Within DFT (r2SCAN), a V_Pt (q = 0) center in PtNiSi2 (#31) (32-site supercell) is found to have an electronic density of states near the Fermi level (within about 0.4 eV) of 0.271 states/eV per atom. A Bi_Ge center (3-fold site) in GeSiCSn (#160) (1 out of 8) was studied in DFT-LDA, where its electronic density of states near the Fermi level (within about 0.4 eV) equals 0.176 states/eV per atom.